## orthorhombic EuKI3 in Cmcm
r²SCAN+rVV10 results
hull distance: 5 meV per atom
crystal binding energy relative to isolated atoms: 3.33 eV per atom
ρ: 4.55 g/cm³
energy of formation including the spin-orbit interaction: -1.778 eV per atom